r2SCAN gives S at the coincidence interface of Ru(0001) with Ti-terminated TiN(111) (most stable site, one solute atom per 1.01 nm², matched at 16:13 surface cells, rotated by 13.9°, TiN strained by 0.3% and 0.3%) (remark: an idealized interface, with no sites tried inside the TiN) a minimum S-Ru distance from the solute of 2.31 angstrom, a minimum S-Ti distance from the solute of 2.41 angstrom, a Bader charge of the S solute of -0.75 e, a Hirshfeld magnetic moment of the S solute of 0.00 Bohr magnetons and a S solute Voronoi volume of 13.2 Å^3.